Computed values

formula & system & theory & remark & A_iso(¹⁷⁵Lu) [MHz] & anisotropic ¹⁷⁵Lu hyperfine constant b (A∥ = a + 2b) [MHz] \\
\hline
m-hafnium oxide & defect pair of F replacing O and Lu replacing Hf, charge -1, spin 1/2, on the O site with 3 Hf at a mean 2.08 Å, about C1 symmetry, nucleus: Lu with 6 O at 2.14 to 2.32 Å and 1 F at 2.23 Å, part of the defect, 4.22 Å from the atom with the most spin & DD-PBE0 on HSE06 geometries & the isotropic part lacks core polarization & -0.20 & 0.14 \\